According to r2SCAN+U, FrMnF4·2H2O [C2/c] has a calculated energy band gap of 2.3 eV.